{"formula": "beta-Ni5LaH7", "xc": "r2SCAN", "electrons per atom (filled shells, H 1s)": 1.2, "band centre from the Fermi level (filled shells, H 1s) [eV]": -6.76}
{"formula": "Sn4OS3", "sg": "Pmn2_1, no. 31", "xc": "r²SCAN+rVV10", "electrons per atom (filled shells, S 3p)": 4.6, "band centre from the valence band top (filled shells, S 3p) [eV]": -3.34}
{"formula": "FePTe", "sg": "P2_1/c, no. 14", "xc": "r2SCAN", "electrons per atom (filled shells, Fe 3d)": 7.1, "band centre from the valence band top (filled shells, Fe 3d) [eV]": -1.44, "electrons per atom (filled shells, P 3p)": 3.5, "band centre from the valence band top (filled shells, P 3p) [eV]": -3.57, "electrons per atom (filled shells, Te 5s)": 1.8, "band centre from the valence band top (filled shells, Te 5s) [eV]": -11.63}
{"formula": "In4Ni2Er5", "sg": "Pbam, no. 55", "xc": "r2SCAN", "electrons per atom (filled shells, In 5p)": 2.3, "band centre from the Fermi level (filled shells, In 5p) [eV]": -2.35}
{"formula": "AcLiO2", "sg": "Cmcm, no. 63", "xc": "r2SCAN", "electrons per atom (filled shells, Ac 6d)": 1.1, "band centre from the valence band top (filled shells, Ac 6d) [eV]": -2.01, "electrons per atom (filled shells, Ac 5f)": 0.4, "band centre from the valence band top (filled shells, Ac 5f) [eV]": -1.47, "electrons per atom (filled shells, O 2p)": 4.9, "band centre from the valence band top (filled shells, O 2p) [eV]": -1.48}
{"formula": "CuSc2P4O14", "sg": "P2_1/c, no. 14", "xc": "r²SCAN+U", "electrons per atom (filled shells, Cu 3d)": 9.2, "band centre from the valence band top (filled shells, Cu 3d) [eV]": -3.36, "electrons per atom (filled shells, Sc 3d)": 1.1, "band centre from the valence band top (filled shells, Sc 3d) [eV]": -3.53, "electrons per atom (filled shells, P 3p)": 1.1, "band centre from the valence band top (filled shells, P 3p) [eV]": -5.30}
{"formula": "K4RuH6", "sg": "R-3c", "xc": "r2SCAN", "electrons per atom (filled shells, K 3p)": 6.0, "band centre from the valence band top (filled shells, K 3p) [eV]": -14.73, "electrons per atom (filled shells, Ru 4d)": 7.7, "band centre from the valence band top (filled shells, Ru 4d) [eV]": -0.90, "electrons per atom (filled shells, H 1s)": 1.4, "band centre from the valence band top (filled shells, H 1s) [eV]": -3.05}
{"formula": "Hg2NaO2Cl", "sg": "P6_222, no. 180", "xc": "r2SCAN", "electrons per atom (filled shells, Hg 5d)": 9.7, "band centre from the valence band top (filled shells, Hg 5d) [eV]": -5.36, "electrons per atom (filled shells, O 2p)": 5.1, "band centre from the valence band top (filled shells, O 2p) [eV]": -2.14, "electrons per atom (filled shells, Cl 3p)": 5.8, "band centre from the valence band top (filled shells, Cl 3p) [eV]": -1.04}
{"formula": "GaPt2Sb", "sg": "P-6m2, no. 187", "xc": "r2SCAN", "electrons per atom (filled shells, Pt 5d)": 9.0, "band centre from the Fermi level (filled shells, Pt 5d) [eV]": -3.92, "electrons per atom (filled shells, Ga 4s)": 1.3, "band centre from the Fermi level (filled shells, Ga 4s) [eV]": -6.74, "electrons per atom (filled shells, Ga 4p)": 2.0, "band centre from the Fermi level (filled shells, Ga 4p) [eV]": -3.84}
{"formula": "Zn15Co2La2", "sg": "R-3m, no. 166", "xc": "r2SCAN", "electrons per atom (filled shells, Zn 3d)": 10, "band centre from the Fermi level (filled shells, Zn 3d) [eV]": -7.55}
{"formula": "CoCaGe2", "sg": "Cmcm, no. 63", "xc": "r2SCAN", "electrons per atom (filled shells, Co 3d)": 8.1, "band centre from the Fermi level (filled shells, Co 3d) [eV]": -1.59, "electrons per atom (filled shells, Ge 4s)": 1.5, "band centre from the Fermi level (filled shells, Ge 4s) [eV]": -8.73, "electrons per atom (filled shells, Ge 4p)": 3.1, "band centre from the Fermi level (filled shells, Ge 4p) [eV]": -3.32}
{"formula": "Co2TaB2", "sg": "I4/mmm, no. 139", "xc": "r2SCAN", "electrons per atom (filled shells, Ta 5d)": 3.8, "band centre from the Fermi level (filled shells, Ta 5d) [eV]": -3.73, "electrons per atom (filled shells, Co 3d)": 7.8, "band centre from the Fermi level (filled shells, Co 3d) [eV]": -2.38, "electrons per atom (filled shells, B 2p)": 2.7, "band centre from the Fermi level (filled shells, B 2p) [eV]": -4.58}
{"formula": "GaMgTlF6", "sg": "Imma, no. 74", "xc": "r2SCAN", "electrons per atom (filled shells, Tl 6s)": 1.9, "band centre from the valence band top (filled shells, Tl 6s) [eV]": -1.29, "electrons per atom (filled shells, Tl 6p)": 0.3, "band centre from the valence band top (filled shells, Tl 6p) [eV]": -1.96, "electrons per atom (filled shells, Ga 4s)": 0.4, "band centre from the valence band top (filled shells, Ga 4s) [eV]": -5.55}
{"formula": "AA-stacked graphite (C)", "xc": "r²SCAN+rVV10", "electrons per atom (filled shells, C 2p)": 2.9, "band centre from the Fermi level (filled shells, C 2p) [eV]": -7.14}
{"formula": "C18H16FN", "sg": "P-1, no. 2", "xc": "r²SCAN+rVV10", "electrons per atom (filled shells, F 2p)": 5.2, "band centre from the valence band top (filled shells, F 2p) [eV]": -6.66}
{"formula": "WFe2B4", "sg": "Immm", "xc": "r2SCAN", "electrons per atom (filled shells, W 5d)": 4.9, "band centre from the Fermi level (filled shells, W 5d) [eV]": -4.98, "electrons per atom (filled shells, Fe 3d)": 6.8, "band centre from the Fermi level (filled shells, Fe 3d) [eV]": -2.85, "electrons per atom (filled shells, B 2p)": 2.6, "band centre from the Fermi level (filled shells, B 2p) [eV]": -6.28}